First-principles data

When IrCo$_3$Ta$_4$Ge$_4$ (R3m, rhombohedral) is calculated with DFT-r2SCAN, the ΔH$_f$ is -0.1 eV per atom.